* CdBe₂S₂Se (Imm2, #44): DFT (r2SCAN) density 4.135 g/cm³, mean distance to the nearest neighbour 2.201 Å, lattice constant a 3.650 Å, lattice constant b 11.31 Å, lattice constant c 5.323 Å, mean distance from the Be site to its 4 nearest neighbours 2.170 Å
* BiAs₃S₆ (Pmc2₁, #26): r2SCAN+D3(BJ) density 4.542 g/cm³, mean distance to the nearest neighbour 2.353 Å, lattice constant a 3.640 Å, lattice constant b 10.93 Å, lattice constant c 11.51 Å, mean distance from As to its 3 nearest neighbours 2.387 Å
* Fe2PdAl3 (P-3m1): DFT (r2SCAN) density 6.737 g/cm³, mean distance to the nearest neighbour 2.463 Å, lattice constant a 4.106 Å, lattice constant c 5.048 Å, mean distance from Fe to its 8 nearest neighbours 2.505 Å, mean distance from Pd to its 8 nearest neighbours 2.547 Å
* Sr₂Al₂Si₂P₃N₃ (P1, #1): DFT (r2SCAN) density 3.438 g/cm³, mean distance to the nearest neighbour 2.078 Å, lattice constant a 5.608 Å, lattice constant b 6.249 Å, lattice constant c 6.359 Å, mean distance from N to its 2 nearest neighbours 1.820 Å
* spinel CdGa₂O₄: DFT (r2SCAN) density 6.566 g/cm³, mean distance to the nearest neighbour 2.028 Å, lattice constant a 8.614 Å, mean distance from the Ga site to its 6 nearest neighbours 2.010 Å [experiment: density 6.62 g/cm³ (spinel, X-ray density), a = 8.57 Å (spinel)]
* BeF₂ (I4̄2d, #122): hybrid DFT (HSE06) density 1.942 g/cm³, lattice constant a 4.771 Å, lattice constant c 7.064 Å [experiment: BeF2 (amorphous, vitreous): density 2 g/cm³]
* Sr₂CuPdCl₈ (Fmmm, #69): hybrid DFT (HSE06) (remark: not the ground state) density 3.400 g/cm³, mean distance to the nearest neighbour 2.422 Å, lattice constant a 9.756 Å, lattice constant b 9.969 Å, mean distance from Cu to its 4 nearest neighbours 2.296 Å, mean distance from Pd to its 4 nearest neighbours 2.312 Å
* CsRbCa₂As₂ (P4mm, #99): DFT (r2SCAN) density 3.420 g/cm³, mean distance to the nearest neighbour 3.193 Å, lattice constant a 5.173 Å, lattice constant c 8.135 Å, mean distance from the As site to its 4 nearest neighbours 2.973 Å
* SrNiCl₆ (R3̄m, #166): DFT (r2SCAN) density 3.059 g/cm³, mean distance to the nearest neighbour 2.327 Å, lattice constant c 7.365 Å, mean distance from the Cl site to its first shell of neighbours 2.231 Å
* NiRh2 (Immm): DFT (r2SCAN) density 11.52 g/cm³, mean distance to the nearest neighbour 2.581 Å, lattice constant a 2.672 Å, lattice constant b 3.643 Å, lattice constant c 7.835 Å, mean distance from the Ni site to its 12 nearest neighbours 2.617 Å
* Mg₂AlB₆ (R3̄m, #166): DFT (r2SCAN) density 2.867 g/cm³, mean distance to the nearest neighbour 1.978 Å, lattice constant a 5.282 Å, lattice constant c 10.10 Å, mean distance from Al to its 12 nearest neighbours 2.434 Å, mean distance from Mg to its 12 nearest neighbours 2.437 Å
* GaO (I4/mmm, #139): DFT (r2SCAN) density 5.200 g/cm³, mean distance to the nearest neighbour 2.010 Å, lattice constant a 3.633 Å, lattice constant c 8.296 Å, mean distance from the Ga site to its 4 nearest neighbours 2.010 Å
* PbSn₃S₄ (Cmmm, #65): DFT (r2SCAN) density 5.739 g/cm³, mean distance to the nearest neighbour 2.907 Å, lattice constant a 8.272 Å, lattice constant b 11.69 Å, lattice constant c 4.137 Å, mean distance from S to its 6 nearest neighbours 2.925 Å
* Hf₃Te₅Se (R3, #146): rVV10 density 7.543 g/cm³, mean distance to the nearest neighbour 2.821 Å, lattice constant a 6.884 Å, lattice constant c 20.16 Å, mean distance from the Hf site to its 6 nearest neighbours 2.884 Å
* Cs₃Rb₃Au₂Br₄ (C2/m, #12): DFT (r2SCAN) density 4.191 g/cm³, mean distance to the nearest neighbour 3.502 Å, lattice constant a 8.722 Å, lattice constant b 15.17 Å, lattice constant c 8.700 Å, β of the conventional cell 109.5 °
* PbCd₂S₂Se (Cmc2₁, #36): hybrid DFT (HSE06) density 5.420 g/cm³, mean distance to the nearest neighbour 2.618 Å, lattice constant a 13.45 Å, lattice constant b 7.810 Å, lattice constant c 6.712 Å, mean distance from the Cd site to its 6 nearest neighbours 3.096 Å
* Mg₃Mo₂WRh₆ (Cmmm, #65): DFT (r2SCAN) density 10.02 g/cm³, mean distance to the nearest neighbour 2.670 Å, lattice constant a 4.053 Å, lattice constant b 12.16 Å, lattice constant c 7.169 Å, mean distance from W to its 12 nearest neighbours 2.754 Å
* V₆PdSb (Pm3̄, #200): DFT (r2SCAN) density 7.733 g/cm³, mean distance to the nearest neighbour 2.456 Å, lattice constant a 4.858 Å, mean distance from the V site to its 14 nearest neighbours 2.823 Å
* TiTa3 (P4/nmm): DFT (PBEsol) density 14.10 g/cm³, mean distance to the nearest neighbour 2.814 Å, lattice constant a 3.271 Å, lattice constant c 13.00 Å, mean distance from the Ta site to its first shell of neighbours 2.968 Å
* In₃BN₃P (P3m1, #156): DFT (r2SCAN) density 5.997 g/cm³, mean distance to the nearest neighbour 1.987 Å, lattice constant a 3.448 Å, lattice constant c 11.51 Å, mean distance from the In site to its first shell of neighbours 2.146 Å
* Mg₄RhAg (P4/mmm, #123): DFT (r2SCAN) density 4.746 g/cm³, mean distance to the nearest neighbour 2.761 Å, mean distance from the Rh site to its 8 nearest neighbours 2.694 Å
* ZnP2 (P63/mmc): DFT (PBEsol) density 4.596 g/cm³, mean distance to the nearest neighbour 2.416 Å, lattice constant a 3.307 Å, lattice constant c 9.716 Å, mean distance from the Zn site to its 12 nearest neighbours 2.954 Å [experiment: ZnP2 (phase not stated): density 3.51 g/cm³]
* LiMgGaO₃ (Imm2, #44): DFT (r2SCAN) density 4.677 g/cm³, mean distance to the nearest neighbour 2.021 Å, lattice constant a 2.925 Å, lattice constant b 4.078 Å, lattice constant c 8.870 Å, mean distance from the Ga site to its 6 nearest neighbours 2.016 Å
* Sr₂HfO₄ (Pbam, #55): DFT (r2SCAN) density 6.677 g/cm³, mean distance to the nearest neighbour 2.209 Å, lattice constant a 6.047 Å, lattice constant b 10.25 Å, lattice constant c 3.352 Å, mean distance from the O site to its first shell of neighbours 2.129 Å